According to r²SCAN on HSE06 geometries, a defect pair of a Zr atom occupying a Si lattice site and an O monovacancy (ZrSi–VO) in quartz (SiO2) [P3221] (charge -1, spin 1/2, about C1 symmetry, nucleus: O with 2 Si at 1.60 to 1.62 Å, 3.63 Å from the atom with the most spin) has a ¹⁷O quadrupolar coupling constant CQ of -5.14 MHz and a Voronoi spin population of the atom of 0.024 electrons.
At the r²SCAN on HSE06 geometries level, Cr on Hf's site in monoclinic HfO2 [P21/c] (charge +2, spin 1, about C1 symmetry, nucleus: O with 1 Cr at 1.76 Å and 2 Hf at 2.16 to 2.19 Å, 1.76 Å from the atom with the most spin) (remark: a lower, rearranged state exists) shows a ¹⁷O quadrupolar coupling constant CQ of -3.01 MHz and a Voronoi spin population of the atom of 0.035 electrons.